monoclinic O₂Zr [P2₁/c], Zr-site vanadium, charge +2, spin 1/2, about C1 symmetry, nucleus: O with 4 Zr at 2.15 to 2.30 Å, 2.54 Å from the atom with the most spin | hybrid DFT (HSE06) (remark: a lower, rearranged state exists) | isotropic hyperfine parameter a for ¹⁷O: -4.69 MHz | ¹⁷O anisotropic HFCC A_aniso (A∥ = A_iso + 2A_aniso): -3.64 MHz | nuclear quadrupole coupling constant of ¹⁷O: -0.74 MHz | EFG asymmetry parameter η: 0.86 | ∫(ρ↑ − ρ↓) dV over the atom's Voronoi cell: 0.018 electrons | site-projected net spin of s character (PAW sphere): 0.001 electrons
gaseous Ge(OH)(acac), name: (acetylacetonato)(hydroxo)germanium | G0W0@ωB97X-D3(BJ)//ωB97X-D3(BJ) | BE of occupied level 13 (levels counted from the highest, degeneracies grouped): 16.8 eV | BE of occupied level 14 (levels counted from the highest, degeneracies grouped): 17.0 eV | BE of occupied level 15 (levels counted from the highest, degeneracies grouped): 19.3 eV | BE of occupied level 16 (levels counted from the highest, degeneracies grouped): 19.7 eV
H-precovered Ru(101̄5) (14.8 × 10¹⁴ H cm⁻²): H₂* → 2 H*, 1.35 nm² cell | rev-vdW-DF2 (remark: the layer has a lower arrangement that the search missed) | transition-state H–H bond length for the bond being broken: 1.16 Å | magnitude of the imaginary frequency at the transition state in the rigid-slab approximation: 669 cm⁻¹ | net adsorbate charge at the transition state from Bader analysis: -0.10 e | ZPE correction to Ea,fwd: -0.08 eV
vanadium nitride V₂N [P3̄1m], Ca_V | optB86b-vdW on r2SCAN geometries (remark: not checked against measurements) | Ca impurity formation energy, referenced to bulk Ca and bulk V: 2.91 eV
a single In adatom on Pt(100) | RPBE (remark: the same calculation in r2SCAN+rVV10 missed its lab check on barriers) | Ed (hopping, easiest direction): 0.484 eV | adatom–substrate atom exchange barrier: 0.553 eV
the gas-phase oxidative addition RhH(CO)3 + CH3OH → RhH2(CH3O)(CO)3 | transition-state theory with Eckart tunneling on PBE0-D3(BJ)//ωB97X-D3(BJ) (remark: the same calculation in ωB97M-V missed its lab check on rates; may be far slower at low pressure) | log₁₀[k∞(100 °C)/(cm³ molec⁻¹ s⁻¹)]: -35.9 | log₁₀[k∞(200 °C)/(cm³ molec⁻¹ s⁻¹)]: -31.4 | log₁₀[k∞(300 °C)/(cm³ molec⁻¹ s⁻¹)]: -28.4 | log₁₀[k∞(400 °C)/(cm³ molec⁻¹ s⁻¹)]: -26.3
adsorbed Ru(CH₃C(O)CHC(CH₂)O) on RuAl(110) with mixed Al/Ru termination | rev-vdW-DF2 | shortest Ru-Ru bond length at the adsorbate/surface interface: 2.31 Å | shortest Ru-Al distance (adsorbate Ru, surface Al): 2.43 Å | shortest C-Ru distance (adsorbate C, surface Ru): 2.17 Å | shortest O-Al distance (adsorbate O, surface Al): 1.91 Å | shortest O-Ru distance (adsorbate O, surface Ru): 2.24 Å | longest C-C bond length in the adsorbate: 1.50 Å
gaseous MgCl(OEt), name: chloro(ethoxo)magnesium | binary-encounter-Bethe (BEB) theory on G0W0 levels//ωB97X-D3(BJ) (remark: this method missed its lab check) | maximum total EI cross section: 13.9 Å²